{"formula": "ZrSiO4", "sg": "I41/amd", "case": "Ti-on-Si substitution (Ti_Si)", "xc": "DD-RSH-CAM", "remark": "this charge state isn't settled", "distance from the Ti atom to its nearest neighbour, O (charge -2) [Å]": 1.92, "displacement of the Ti atom from the lattice site (charge -2) [Å]": 0.00}